crystal; space group; functional; remark; formation energy referenced to the P63/mmc phases of SrAuAs and CaAuAs [meV per atom]
strontium calcium gold arsenide (Sr3CaAu4As4); C2/m; DFT-HSE06; doubtful: it includes the strain energy of another functional's geometry; 3.840
strontium calcium gold arsenide (SrCa3Au4As4); C2/m; PBEsol+D3(BJ); doubtful: it includes the strain energy of another functional's geometry; 3.745
strontium calcium gold arsenide (SrCaAu2As2); Imm2; DFT-r2SCAN; doubtful: the cell and its end members may not have kept one structure; 8.884